Computed values

When CuGaSe2, doped with 10^17.9 cm⁻³ Cd, grown at 900 °C with anion share 1 and copper share 1 and 10^−2 bar of hydrogen, annealed at 400 °C is calculated with VASP (PBEsol), the supersaturation is -0.890 eV.